Simulation summary

| Compound | Space group | Case | Theory | Remark | Highest optical phonon frequency at Γ [1/cm] |
|---|---|---|---|---|---|
| triclinic C<sub>8</sub>H<sub>7</sub>BrO<sub>2</sub>Ru | P-1, no. 2 | external pressure of 4 GPa | r2SCAN+D3(BJ) | without LO-TO splitting | 3329 |
| tetragonal LaFeIrSi<sub>2</sub> | I-4m2, no. 119 | - | MACE-MPA-0 (machine-learned potential) | without LO-TO splitting | 382 |
| Ca2LaTaO6 | P21/c | - | MACE-MPA-0 (machine-learned potential) | without LO-TO splitting | 732 |
| monoclinic sodium trichlorostannate (NaSnCl<sub>3</sub>) | Pm, no. 6 | - | SOGGA | without LO-TO splitting | 214 |